We ran PBEsol on Na2K2H4SeS3 (space group Cm) (remark: doubtful: it includes the strain energy of another functional's geometry) and found that its mixing energy relative to KNaH2S2 and KNaH2Se2 in the Pm structure is -0.584 meV/atom.